Within DFT-r2SCAN, orthorhombic La3Pt2Ge3 (Cmcm) is found to have an optical reflectivity R at 450 nm of 40 %, an optical reflectivity R at 550 nm of 43 %, an optical reflectivity R at 633 nm of 46 % and an optical reflectivity R at 650 nm of 46 %. Within DFT-r2SCAN, monoclinic NiPt2Te4 (C2/m) is found to have an optical reflectivity R at 450 nm of 50 %, an optical reflectivity R at 550 nm of 59 %, an optical reflectivity R at 633 nm of 65 % and an optical reflectivity R at 650 nm of 66 %. Within DFT-r2SCAN, tetragonal CaPt7Bi2P2 (I4/mmm) is found to have an optical reflectivity R at 450 nm of 59 %, an optical reflectivity R at 550 nm of 60 %, an optical reflectivity R at 633 nm of 57 % and an optical reflectivity R at 650 nm of 58 %. orthorhombic CaHf2N3 (Immm) was studied in DFT-r2SCAN, where its optical reflectivity R at 450 nm equals 23 %, its optical reflectivity R at 550 nm equals 19 %, its optical reflectivity R at 633 nm equals 24 % and its optical reflectivity R at 650 nm equals 25 %. orthorhombic Sr3LaTe4 (Cmmm) was studied in r2SCAN+rVV10, where its optical reflectivity R at 450 nm equals 22 %, its optical reflectivity R at 550 nm equals 16 %, its optical reflectivity R at 633 nm equals 13 % and its optical reflectivity R at 650 nm equals 12 %. orthorhombic SrAg5In7 (Imm2) was studied in DFT-r2SCAN, where its optical reflectivity R at 450 nm equals 72 %, its optical reflectivity R at 550 nm equals 74 %, its optical reflectivity R at 633 nm equals 76 % and its optical reflectivity R at 650 nm equals 76 %. tetragonal MoCr2Rh5 (I4/mmm) was studied in DFT-r2SCAN, where its optical reflectivity R at 450 nm equals 67 %, its optical reflectivity R at 550 nm equals 71 %, its optical reflectivity R at 633 nm equals 72 % and its optical reflectivity R at 650 nm equals 72 %. Within DFT-r2SCAN, orthorhombic NbAl2 (Cmcm) is found to have an optical reflectivity R at 450 nm of 47 %, an optical reflectivity R at 550 nm of 51 %, an optical reflectivity R at 633 nm of 51 % and an optical reflectivity R at 650 nm of 51 %.